DFT results

We ran DFT-r2SCAN on CSi (No. 216) (stretched equally in all directions within (100), thickness unconstrained) and found that its strain along the plane normal under 24% biaxial strain is -18.0 %, its strain along the plane normal under 26% biaxial strain is -19.6 %, its strain along the plane normal under 28% biaxial strain is -21.8 %, its strain along the plane normal under 30% biaxial strain is -24.1 % and its strain along the plane normal under 32% biaxial strain is -38.3 %.